aqueous cleavage of the B-N bond of B(NH2)(OH)-NHB(NH2)2 (a cluster model of boron nitride) by HF with H3O⁺, 3 extra explicit H2O, [preassociated etchant] = 1 M, associative mechanism by ωB97M-V/C-PCM//B3LYP-D4 (remark: this method missed its lab check; no saddle was found, so a constrained structure stands in for it) → ΔG(TS3, B–N cleavage) vs. separated reactants at 25 °C -20.0 kJ/mol
the reaction (CH3)2NNH2* → N(CH3)2* + NH2* on Cu(111) by RPBE//rev-vdW-DF2 (remark: not checked against measurements) → reaction energy with each species adsorbed separately -0.37 eV
amorphous InGaZnO4, In atom (neighbours O at 2.12, 2.14, 2.20 and 2.25 Å; H at 1.87 Å; nearest metal Zn at 2.98 Å; 1.87 Å from the defect) at an O vacancy holding one H (charge +1; as H on metal; the missing O was bonded to 2 In and 2 Zn; nearest metals In at 2.0 Å, Zn at 2.2 Å, Zn at 2.2 Å, In at 2.6 Å and Zn at 3.2 Å) by r²SCAN (remark: not checked against measurements; a learned potential made the glass; without the cell's charged background, about 0.2 eV higher per unit of positive charge; with the core hole its sign may differ) → initial-state In 1s core-level shift (CLS) from the mean In binding energy in the defect-free film 0.85 eV, In 1s binding energy shift in the initial-state approximation, relative to the same atom without the defect 0.40 eV
SiO2(101) (α-cristobalite, single SiOH: 4.9 nm⁻²), F atom (in a molecule with no bond to the surface; bonded to C; one of 3 alike) of intact adsorbed CF3COOH, areal coverage of 0.61 per square nanometer by PBEsol ΔSCF on r2SCAN+rVV10 geometries (remark: not checked against measurements) → F 1s BE shift (reference: F attached to C in CF3COOH vapor) -0.45 eV
isolated neutral Cr–Ag atom pair, lowest state found, E(AB) − E(A) − E(B) by scalar-relativistic LDA (remark: not checked against measurements) → potential energy of interaction with the atoms 0.25 Å apart 11433.9 eV, potential energy of interaction with the atoms 0.3 Å apart 7373.8 eV, potential energy of interaction with the atoms 0.35 Å apart 4953.0 eV, potential energy of interaction with the atoms 0.4 Å apart 3453.0 eV, potential energy of interaction with the atoms 0.45 Å apart 2478.9 eV, potential energy of interaction with the atoms 0.5 Å apart 1829.5 eV
substitutional Zr–Se vacancy complex, with Zr at the Mo site, in freestanding monolayer 2H-MoSe2 by r2SCAN+rVV10 → most stable charge state for E_F at midgap -1 e
Si(110) surface with its remaining dangling bonds terminated by H, reaction I* + H* → HI(g) (recombinative desorption) at two top atoms that surface each other across a trough (Si-I and Ge-H), surface supercell of 1.25 nm² by r2SCAN+rVV10 (remark: this method missed its lab check on barriers; no saddle was found) → activation energy E_a 2.89 eV
gas-phase dissociative electron attachment e⁻ + SnH2(NMe2) → SnH2⁻ + NMe2 by PBE0-D3(BJ)//ωB97X-D3(BJ) (remark: not checked against measurements) → thermodynamic energy threshold E_thr at 0 K 0.36 eV
P21/c monoclinic ZrO2 with 6.25% La and 3.12% Si cation-site substitution and 1.56% compensating O-site vacancies, no applied stress, one SQS realization with cell contents Zr29La2SiO63 by HSE06 on r2SCAN+rVV10 geometries (remark: not checked against measurements; the monoclinic phase is strongly distorted) → calculated E_g (counting any defect levels) 5.47 eV
gas-phase reaction GeH3Me → GeH2 + CH4 by r2SCAN-D4//PBE0-D3(BJ) (remark: the same calculation in ωB97M-V missed its lab check) → ΔH‡_298K for a single step 233.9 kJ/mol
substitutional nitrogen impurity (N_O) in amorphous In-Ga-Zn-O of composition In:Ga:Zn = 1:1:2, O site with Ga–O = 1.83 Å and Zn–O = 1.95, 1.97, 2.05 Å before defect formation by HISS (remark: a learned potential made the glass; not checked against measurements, and a related check on crystals missed; a single hole may be bound too weakly; one site in one model) → donor ionization energy (0/+) 2.11 eV, transition level ε(-/0) measured down from the CBM 1.64 eV, transition level ε(0/+) measured from the VBM 1.36 eV, acceptor ionization energy (-/0) 1.83 eV
organosilicate glass (SiCOH) with one methyl group to each Si (modelled as Si22C22O33H66), reaction Si-CH3 + NH3 → Si-NH2 + CH4 of one molecule with one Si-CH3 bond, at one 1.84 Å bond picked for a low transition state, with the attacked Si bonded to 3 O and 1 C, and the leaving C to 3 H and 1 Si at angles of 110°, 111° and 113° to the bond by r2SCAN on r2SCAN+rVV10 geometries (remark: not checked against measurements; the glass is a bond-switching model) → energy of the pre-reaction complex relative to the gas-phase molecule and the bare glass 0.06 eV
gaseous BBr3(NCMe), name: (acetonitrile)tribromoboron by ωB97M-V//ωB97X-D3(BJ) → Br 4p character of the orbital vacated on vertical ionization 100 %, r_rms (ionized orbital, vertical ionization) 2.3 Å
one Co adatom on unsupported monolayer graphene bearing a divacancy in the 555-777 configuration by r2SCAN+rVV10 (remark: this method missed its lab check) → adsorption energy at the most stable site, relative to the isolated atom (positive = bound) 2.15 eV, transition-state energy for penetration relative to the free atom -0.21 eV, energy of the Co atom at its global minimum site, bulk Co as reference 2.75 eV, E_TS for penetration vs. bulk Co 4.69 eV, energy of the lowest-energy site referenced to the adatom on the pristine sheet -1.32 eV, energy of the penetration transition state referenced to the adatom on the pristine sheet 0.62 eV
amorphous multicomponent oxide with In, Ga and Zn cations in a mole ratio of 10:1:1, O atom (bonded to 4 In; 2.79 Å from the defect) at an O vacancy holding one H (charge -1; as H on metal; the missing O was bonded to 2 In and 1 Ga; nearest metals Ga at 2.0 Å, In at 2.7 Å, In at 3.0 Å, In at 3.1 Å and In at 3.4 Å) by LAK on r2SCAN geometries (remark: such values missed their lab check; a learned potential made the glass; it may ionize in a larger cell; metals trap two of the electrons, and in HSE06 such forms are almost never as stable as charge +1; includes a lasting rearrangement of the glass) → C_Q (e²qQ/h) of ¹⁷O -2.79 MHz
hexagonal germanium dioxide, substitutional N impurity at the O site (NO) by HSE (remark: this charge state isn't settled) → shortest N–O bond length, q = +5 1.06 Å, off-center displacement of N (charge state +5) 0.84 Å, shortest N–O bond length, q = +4 1.14 Å, off-center displacement of N (charge state +4) 0.84 Å, shortest N–Ge bond length, q = 0 1.83 Å, off-center displacement of N (charge state 0) 0.16 Å
a free-standing (112) film of 8 cation layers cut from tetragonal (P42/nmc) Hf0.5Zr0.5O2, indexed on a 3.6 × 3.6 × 5.2 Å cell, Hf and Zr in alternate planes, with 2 H2O taken up on each face per 37 Å² cell by PBEsol on r2SCAN+rVV10 geometries (remark: the same calculation in r2SCAN+rVV10 missed its lab check; it may have no barrier to the lower form; only metastable) → surface energy γ (mean of both faces, relative to the crystal and free H2O at 0 K) 0.12 J/m^2
gaseous Ru(EtCp)⁺, cation of: (ethylcyclopentadienyl)ruthenium by ωB97M-V//ωB97X-D3(BJ) → spin degeneracy of the electronic ground state 1
Ga adatom on a free-standing GaSe monolayer containing a single top-layer Se vacancy by rev-vdW-DF2 on r2SCAN+rVV10 geometries (remark: not checked against measurements; may not be converged; a trap on the path costs more to leave) → activation energy for passing through the sheet from above, starting from the landing site 2.17 eV, activation energy for passing through the sheet from below, starting from the landing site 2.02 eV
Zn in place of one Rh atom 1.8 Å below the Rh(100) surface by rev-vdW-DF2 (remark: this method missed its lab check on pure metals) → substitution energy E_sub (Zn on the Rh site, elemental solid reference states) -0.43 eV, segregation energy relative to the equivalent site 3.7 Å below the surface (negative if this site is favored) -0.10 eV
gaseous MoMe3, name: trimethylmolybdenum by PBE0-D3(BJ)//ωB97X-D3(BJ) (remark: not checked against measurements) → VIE 7.64 eV, ionization energy (adiabatic) 7.43 eV, vertical electron affinity (VEA) 0.11 eV
monoclinic HfO2(-111) hydroxylated to 2.3 bridged and 2.3 terminal OH groups/nm², N atom (in C6H18HfN3; bonded to 2 C and Hf, and to Hf of the surface; one of 2 alike) of the adsorbed product of the step O-H* + HfCp(NMe2)3 → O-Hf(NMe2)3* + CpH, areal coverage of 0.76 per square nanometer by PBEsol ΔSCF on r2SCAN+rVV10 geometries (remark: not checked against measurements; the product may have lower forms) → N 1s BE shift with respect to N attached to 2 C and one Hf in the free CpHf(NMe2)3 molecule 0.05 eV
ordered Ga0.25Al0.75P (P-43m, #215), substitutional Bi impurity at the P site (BiP), chemically ordered alloy by r2SCAN with HSE06 band edges (remark: such peaks were too low in GaN) → peak emission energy E_em for electron capture at charge +1 (if radiative) 1.78 eV
molybdenite (molybdenum disulfide) (P63/mmc, #194), substitutional F impurity at the S site (FS) by r2SCAN+rVV10 with HSE06 band edges (remark: a charge may not be stable; this method missed its lab check) → acceptor ionization energy (-/0) 1.38 eV, transition level ε(-/0) measured down from the CBM 0.10 eV
wurtzite GaN (P63mc), Pt on Ga's site, charge 0, spin 3/2, about C3v symmetry, nucleus: Pt with 4 N at 2.09 to 2.10 Å, part of the defect and with the most spin by PBEsol on HSE06 geometries (remark: transition-metal guests' couplings missed their lab check; much of the isotropic part may be the PAW potential's error; the orbital term is left out, and may be large) → isotropic ¹⁹⁵Pt hyperfine coupling constant A_iso -597 MHz
Ti(N(CH3)2)2Cl2 + AlI2 → Ti(N(CH3)2)2Cl + AlClI2 (all species adsorbed on Al3Ti(110), Al termination) by optB88-vdW//rev-vdW-DF2 (remark: the same calculation in rev-vdW-DF2 missed its lab check; further bonds break past the saddle) → E_TS − E_IS, with the reactants adsorbed separately as the initial state 0.53 eV
transition state of the gas-phase protolysis Si(CH3)3(N(CH3)2) + HCOOH → Si(CH3)2(N(CH3)2)(OCHO) + CH4, on the singlet surface by ωB97X-D3(BJ) → length of the breaking Si–C bond 2.15 Å, Mayer bond order of the breaking Si–C bond 0.61, length of the breaking H–O bond 1.37 Å, Mayer bond order of the breaking H–O bond 0.36, d(Si–O) of the forming bond 2.30 Å, Mayer bond order (MBO) of the Si–O bond being formed 0.36
4H-SiC(0001) with 1 ML of OH atop Si, after OH-to-Cl exchange at 1.0 sites per nm², reaction OH(surface) + HCl(g) → Cl(surface) + H2O(g), cell area 0.98 nm² by (RPA+rSE)@PBEsol//r2SCAN+rVV10 (remark: r2SCAN+rVV10 missed its lab check on metals; on the hexagonally stacked one of this polytype's two terraces; the starting surface has a lower form) → coverage-averaged reaction energy, 0 → this coverage 0.41 eV
gas-phase reaction e + WFCl2 → WFCl + Cl⁺ + 2e by r2SCAN-D4//ωB97X-D3(BJ) (remark: not checked against measurements; includes a large, rough spin-orbit shift; a ground state's spin is unsure) → thermodynamic energy threshold E_thr at 0 K 17.73 eV
Ru(0001) surface with a 1/4 ML p(2×2) oxygen adlayer in hcp hollow sites, Co atom (bonded to 10 C) of intact adsorbed CoCp2, areal coverage of 0.99 per square nanometer by PBEsol ΔSCF on r2SCAN+rVV10 geometries (remark: its lab check passed, but had no case like this; its calibration, in a metal, may not carry over; less sure for a transition metal in a compound) → Co 2p3/2 XPS peak position on a Fermi-referenced binding-energy scale calibrated with one measured line 779.48 eV
antipolar orthorhombic Pbca ZrO2 with a zinc cation fraction of 6.25% and a compensating oxygen-vacancy concentration of 3.12% of O sites, no applied stress, one SQS realization with cell contents Zr30Zn2O62 by r²SCAN (remark: not checked against measurements) → calculated E_g (counting any defect levels) 3.96 eV
protolytic cleavage of a ligand from ScCl3 by (CH3)3CNH2 yielding Sc((CH3)3CNH)Cl2 and HCl in the gas phase by collision-limit rate theory on ωB97M-V//ωB97X-D3(BJ) (remark: this method missed its lab check on rates; no saddle was found, and the real rate may be far lower; the pair may be trapped as a complex) → upper bound on log10(reaction probability per collision) at 100 °C (high-pressure limit) -13.0, upper bound on log10(reaction probability per collision) at 200 °C (high-pressure limit) -10.6, upper bound on log10(reaction probability per collision) at 300 °C (high-pressure limit) -8.9, upper bound on log10(reaction probability per collision) at 400 °C (high-pressure limit) -7.8